{"compound": "RbGeBr₃", "space_group": "Pna2₁, No. 33", "method": "r2SCAN+rVV10", "net magnetization [μ_B/atom]": 0.00}
{"compound": "Cu3Si2Te2O13", "space_group": "P2/m", "method": "r2SCAN+D4", "remark": "the magnetic order is undecided", "net magnetization [μ_B/atom]": 0.00}
{"compound": "Ag₂S", "space_group": "Fd3̄m, No. 227", "method": "r2SCAN+rVV10", "net magnetization [μ_B/atom]": 0.00}
{"compound": "PtNaKS₂", "space_group": "Cmc2₁, No. 36", "method": "r2SCAN+rVV10", "net magnetization [μ_B/atom]": 0.00}
{"compound": "monoclinic WZnO₄", "method": "GGA-PBE", "net magnetization [μ_B/atom]": 0.00}
{"compound": "Mg₅Cu₂Rb₄S₈", "space_group": "P4̄2m, No. 111", "method": "r²SCAN", "net magnetization [μ_B/atom]": 0.00}
{"compound": "Th2GeP2", "space_group": "P4/nmm", "method": "r²SCAN", "net magnetization [μ_B/atom]": 0.00}
{"compound": "ZrLi₄O₄", "space_group": "Cmcm, No. 63", "method": "r²SCAN", "net magnetization [μ_B/atom]": 0.00}
{"compound": "VSbO₄", "space_group": "I4₁md, No. 109", "method": "r2SCAN+rVV10", "net magnetization [μ_B/atom]": 0.33}
{"compound": "BaCrHO2", "space_group": "Amm2", "method": "r²SCAN", "net magnetization [μ_B/atom]": 0.00}
{"compound": "GaTl₂Te₃O₁₂", "space_group": "R3̄m, No. 166", "method": "r²SCAN", "net magnetization [μ_B/atom]": 0.06}
{"compound": "zinc-blende SrO", "method": "GGA-PBE", "net magnetization [μ_B/atom]": 0.00}
{"compound": "ScNaSe₂", "space_group": "R3̄m, No. 166", "method": "HSE", "net magnetization [μ_B/atom]": 0.00}
{"compound": "ZnMgGe₂P₄", "space_group": "I4̄, No. 82", "method": "HSEsol", "net magnetization [μ_B/atom]": 0.00}
{"compound": "NaCdPb", "space_group": "P-62m", "method": "r²SCAN", "net magnetization [μ_B/atom]": 0.00}
{"compound": "Rb₂GeCl₆", "space_group": "Fm3̄m, No. 225", "method": "r2SCAN+rVV10", "net magnetization [μ_B/atom]": 0.00}